| crystal | space group | functional | remark | energy of mixing from GaAl2P3 and InAl2P3 in the P3m1 structure [meV/atom] |
|---|---|---|---|---|
| InGaAl4P6 | P3m1 | LDA | doubtful: the cell and its end members may not have kept one structure | 3.887 |